* BPSG dielectric containing three boron and two phosphorus atoms per 14 silicon atoms (represented by Si28B6P4O75), reaction B-O + HBr → B-Br + H-O of one molecule with one B-O bond, at one 1.35 Å bond picked for a low product, with the attacked B bonded to 3 O, and the leaving O to 1 B and 1 Si at an angle of 134° to the bond, at the transition state: r2SCAN+rVV10 (remark: the glass is a bond-switching model; the attacked bond doesn't fully break) net charge on the attacked B by Bader partitioning 2.43 e, Bader charge of the leaving oxygen -1.55 e, net atomic charge of the molecule's Br from Bader analysis -0.71 e, q_Bader(transferred H) 0.68 e
* borosilicate glass (BSG) with 4 B atoms per 15 Si atoms (Si30B8O72 cell), reaction B-O + H2 → B-H + H-O of one molecule with one B-O bond, at the top of the reaction barrier for one typical bond of 1.37 Å, first shell of 3 O around the attacked B and 1 B + 1 Si around the departing O, whose bond angle is 118°: r2SCAN+rVV10 (remark: the glass is a bond-switching model; the attacked bond doesn't fully break) net charge on the attacked B by Bader partitioning 2.35 e, Bader charge of the leaving oxygen -1.54 e, Bader charge on the attacking H atom of the molecule -0.56 e, q_Bader(transferred H) 0.56 e